Simulation summary

Rb<sub>2</sub>AsH (No. 63), Sr<sub>Rb</sub>, 1 of 16 replaced by DFT (PBEsol) (remark: doubtful: the moment doesn't fit the electron count, so bands are partly filled on this k-mesh) → calculated maximum gap around the Fermi energy 0.604 eV, calculated HOMO-LUMO gap 0.000 eV
MoFe<sub>2</sub>Al(110) surface (No. 225), film thickness 4.1 Å by DFT-LDA (remark: not the ground state) → degree of spin polarisation around E<sub>F</sub> -19.16 %, highest spin magnetic moment among all atomic sites 0.651 μ_B
In<sub>2</sub>GaP<sub>2</sub>As(010) surface (No. 8), film thickness 4.1 Å by hybrid DFT (HSE06) → mean nearest-neighbour (NN) spacing 2.392 Å, separation of the film's two opposite outermost atomic planes 2.733 Å, minimum interatomic distance 2.291 Å
Nb<sub>2</sub>RhS<sub>6</sub>, neutral v<sub>Rh</sub> in a sheet, 45-site supercell by DFT (PBEsol) → work function φ 5.95 eV